| formula | space group | theory | remark | result |
|---|---|---|---|---|
| L12 CrPd3 | Pm-3m | HSE06 | not the ground state | net magnetization 0.87 Bohr magnetons per atom |
| YScIn2N4 | P4mm | LC-ωPBE | without LO-TO splitting | top zone-centre optical mode 682 cm⁻¹ |